Calculated properties

With r2SCAN+rVV10, we obtain for Sr3Ni2Cu2Sb4 (space group P-3m1, trigonal) a ΔE_f of -0.6 eV per atom.
With r²SCAN, we obtain for Pd2AuBi2 (space group C2/m) a reflectance at 450 nm of 61 %, a reflectance at 550 nm of 62 %, a reflectance at 633 nm of 63 % and a reflectance at 650 nm of 63 %.